AlCuSe4Si (#82) by r²SCAN → Al quadrupolar coupling constant CQ (absolute value) 0.330 MHz, Al NQR frequency ν_NQR (highest line) 0.099 MHz, electric field gradient Vzz at Si 0.11 ×10²¹ V/m², (Vxx − Vyy)/Vzz at the Si site 0.00, electric field gradient Vzz at Se 23.9 ×10²¹ V/m², (Vxx − Vyy)/Vzz at the Se site 0.93
AgHf2Mo (#123) by r²SCAN → Mo quadrupolar coupling constant CQ (absolute value) 6.13 MHz, Mo NQR frequency ν_NQR (highest line) 1.84 MHz, electric field gradient Vzz at Ag -7.91 ×10²¹ V/m², (Vxx − Vyy)/Vzz at the Ag site 0.00
Rb3Cu2MnBr8 (P-3m1) by r2SCAN+U+rVV10 → Mn quadrupolar coupling constant CQ (absolute value) 5.39 MHz, Mn NQR frequency ν_NQR (highest line) 1.62 MHz
MoTaTi2 (#71) by r²SCAN → Ta quadrupolar coupling constant CQ (absolute value) 917 MHz, Ta NQR frequency ν_NQR (highest line) 197 MHz, electric field gradient Vzz at Mo 8.02 ×10²¹ V/m², (Vxx − Vyy)/Vzz at the Mo site 0.05, Mo quadrupolar coupling constant CQ (absolute value) 4.27 MHz, Mo NQR frequency ν_NQR (highest line) 1.28 MHz
BaMnS2 (#129) by r2SCAN+rVV10 → Mn quadrupolar coupling constant CQ (absolute value) 0.987 MHz, Mn NQR frequency ν_NQR (highest line) 0.269 MHz
Cu4Ge4Ta5 (#87) by r²SCAN → Ge quadrupolar coupling constant CQ (absolute value) 12.1 MHz, Ge NQR frequency ν_NQR (highest line) 2.01 MHz
HfZrRh6 (P4/mmm) by r²SCAN → Zr quadrupolar coupling constant CQ (absolute value) 2.38 MHz, Zr NQR frequency ν_NQR (highest line) 0.713 MHz
C6H6Cl2FeN2S2 (C2/c) by r2SCAN+rVV10 → Cl quadrupolar coupling constant CQ (absolute value) 14.0 MHz, Cl NQR frequency ν_NQR (highest line) 7.15 MHz
TiNiB3 (Cmcm) by r²SCAN → Ni quadrupolar coupling constant CQ (absolute value) 10.1 MHz, Ni NQR frequency ν_NQR (highest line) 5.20 MHz
C6H2O2F4 (#14) by r2SCAN+rVV10 → O quadrupolar coupling constant CQ (absolute value) 9.78 MHz, O NQR frequency ν_NQR (highest line) 2.63 MHz
As2GeLa4S (#10) by r2SCAN+rVV10 → S quadrupolar coupling constant CQ (absolute value) 1.57 MHz, S NQR frequency ν_NQR (highest line) 0.831 MHz
EuAlF5 (Immm) by r²SCAN → Al quadrupolar coupling constant CQ (absolute value) 8.43 MHz, Al NQR frequency ν_NQR (highest line) 2.26 MHz